DFT results

H/Si(100)-(2×1) with H-Si-Si-H dimers, etch step (*Si)2(*SiH)SiCl + HF(g) → (*Si)2SiClF + *SiH2 (HF breaking the Si-Si dimer bond), 1.18 nm² cell by transition-state theory on r²SCAN+rVV10 (remark: this method missed its lab check on barriers) => log10 of the rate of crossing the barrier in s⁻¹ (from the gas at 1 Torr, per free site, 25 °C) -17.8, log10 of the rate of crossing the barrier in s⁻¹ (from the gas at 1 Torr, per free site, 250 °C) -8.8, log10 of the rate of crossing the barrier in s⁻¹ (from the gas at 1 Torr, per free site, 600 °C) -3.9, log10 of the rate constant of crossing the barrier in s⁻¹ (from the adsorbed state, 25 °C) -13.8, log10 of the rate constant of crossing the barrier in s⁻¹ (from the adsorbed state, 250 °C) -2.5, log10 of the rate constant of crossing the barrier in s⁻¹ (from the adsorbed state, 600 °C) 3.5